{"compound": "nitrogen incorporated in place of oxygen in an amorphous Ga-Zn-O network (Ga-to-Zn ratio of 5 to 1)", "system": "mean of 4 sites, coordination of the replaced O: 2 Ga + 1 Zn", "method": "HSE06", "remark": "a learned potential made the glass; not checked against measurements, and a related check on crystals missed; the sites that gave a value needn't be typical", "ΔE_rxn of O vacancy filling (½N2 reference, charge +2 → -1, EF = EC, negative when favored) [eV]": -1.85}